First-principles data

Cs5InCl6 [C2/m]
functional: r²SCAN with spin–orbit coupling
VB spin splitting: 0.00 meV
valence-band linear Rashba/Dresselhaus spin-splitting coefficient: 0.00 eV Å
SOC-induced conduction-band spin splitting: 0.00 meV
linear spin-splitting coefficient of the conduction band: 0.00 eV Å

Cs4NdPm3Se8 [R-3m]
functional: HSE06
remark: 4f levels left out
theoretical bandgap energy: 2.56 eV

Ni5Zn [C2/m]
functional: r2SCAN
magnetic moment at the Zn site: -0.04 μB

Ag2Au6Si [P-62m]
functional: r2SCAN
dNN(Au–Si): 2.58 Å
dNN(Ag–Au): 2.83 Å